The reaction SiH(NMe2)3 → SiH(NMe2)2* + NMe2* (dissociative adsorption) on clean Si(100) p(2×2) with buckled dimers (cell area 1.18 nm²) was studied in r2SCAN+rVV10 (remark: other bonds change too), where its zero-point correction to the overall reaction energy from separated reactants to product equals -0.03 eV.
Within r2SCAN+rVV10, the band of the O-H stretch of hydrogen-bonded OH bonded to two Hf (the lower in wavenumber of 2 such; one mode per cell) at the reacting site after the step O-H* + (O)2HfCl2* → (O)3HfCl* + HCl (earlier: HfCl4 binds at O-H and loses Cl as HCl, then the grafted group loses Cl as HCl to another O-H; one surface proton had also moved) on hydroxylated m-HfO2(001) surface at a bridging OH coverage of 7.6 nm⁻² (1.1 nm² surface cell) (remark: such values missed their lab check in r2SCAN+rVV10; the product may have lower forms; rough for a hydrogen-bonded group) is found to have a band position with Morse anharmonic correction of 2539 cm⁻¹.
CH2CO on the Ni/Si-terminated NiSi(010) surface (b < a < c setting) was studied in r2SCAN+rVV10//rev-vdW-DF2 (remark: the same calculation in rev-vdW-DF2 missed its lab check on binding energies), where its harmonic-oscillator adsorption free energy at 10 Pa, 200 °C equals -1.53 eV, its harmonic-oscillator adsorption free energy at 10 Pa, 300 °C equals -1.24 eV and its harmonic-oscillator adsorption free energy at 10 Pa, 400 °C equals -0.96 eV.
Within r2SCAN+rVV10, the sulfur vacancy with an added hydrogen atom near the interface of amorphous HfO2 deposited on monolayer MoS2 (at a depth of 1.5 Å in single-layer MoS2 from interface 1) (remark: one site in one model; one charge is only metastable; the passivant doesn't stay bonded at the defect; its depth differs with its charge; the same calculation in HSE06 missed its lab check) is found to have a defect level (-1/-2) above the valence band edge of monolayer MoS2 of 2.29 eV.
Within RPBE + transition-state theory with a kT/h prefactor, germanium dangling bond with two Ge neighbors and one O neighbor, near the interface between Ge(001) and HfO2 (0.4 Å into the Ge from interface 2, the lower (001) face of Ge against HfO2, total charge 0, reaction: Ge-H → bare Ge + H on a nearby anion) (remark: one path at one site in one model; not checked against measurements) is found to have a zero-point-corrected log10 of the reverse reaction rate in s⁻¹ at 125 °C of 2.2 and a zero-point-corrected log10 of the reverse reaction rate in s⁻¹ at 400 °C of 6.8.
Within rev-vdW-DF2, the reaction Cu(hfac)2(g) + 3 (CH3)3CNH2(g) → Cu(s) + Hhfac(g) + 3 CH3C(CH2)CH3(g) + 3 HCN(g) + 2 CO(g) + 6 HF(g) (Hhfac: hexafluoroacetylacetone (enol), hfac: hexafluoroacetylacetonate) (remark: this method missed its lab check, putting depositions too far uphill) is found to have an electronic contribution to the reaction energy of 6.42 eV, a ΔG at 200 °C with each gas at 1 bar of -2.96 eV, a ΔG at 300 °C with each gas at 1 bar of -4.71 eV and a ΔG at 400 °C with each gas at 1 bar of -6.46 eV.
Within optB86b-vdW on r2SCAN geometries, Sc replacing Au in Au-Al compound AuAl2 (Fm-3m, #225) (rich limits from the elemental reference phases or the onset of spontaneous vacancy formation, neglecting secondary compound phases) (remark: not checked against measurements) is found to have a defect formation energy of dissolved Sc, Au-rich chemical potentials, bulk Sc reference of 2.96 eV and a defect formation energy of dissolved Sc, Al-rich chemical potentials, bulk Sc reference of 1.64 eV.
Within HSE06-D3(BJ) on r2SCAN+rVV10 geometries, the AbC AbC-stacked SnSSe/HfSe2 heterobilayer with SnSSe on top, ordered S-Sn-Se from the bottom (stacking sequence read from the bottom up, capital letters denote anions, lattice-matched by strain) (remark: not checked against measurements) is found to have an out-of-plane potential difference (top minus bottom, in vacuum) of 256.3 mV.